Computed values

SiO₂ (amorphous, 4.1 surface OH per nm²), Zr atom (in C12H34N4Zr; bonded to 4 N, and to O of the surface) of reacted Zr(NEtMe)4 (turned into C12H34N4Zr (with H2 from the slab, on O)), coverage 0.69 per nm² by r2SCAN ΔSCF on r2SCAN+rVV10 geometries (remark: not checked against measurements; one small patch, and a learned potential made the glass; the surface is metastable, as it has a lower form; other products may be lower; less sure for a transition metal in a compound) => core-level Zr 3d5/2 binding-energy shift (relative to Zr bonded to 4 N in gaseous Zr(NEtMe)4) 1.88 eV, initial-state part of the Zr 3d5/2 shift (relative to Zr bonded to 4 N in gaseous Zr(NEtMe)4) 2.27 eV, final-state (screening) part of the Zr 3d5/2 shift (relative to Zr bonded to 4 N in gaseous Zr(NEtMe)4) -0.39 eV
hydroxylated m-ZrO₂(-111) at a bridging OH coverage of 4.5 nm⁻², surface Zr atom (bonded to 7 O; 2.0 Å below the surface's top heavy atom; one of 6 alike) by PBEsol ΔSCF on r2SCAN+rVV10 geometries (remark: its lab check passed, but had no case like this; less sure for a transition metal in a compound) => Zr 3d5/2 chemical shift referenced to the substrate's own Zr 3d5/2 line 0.14 eV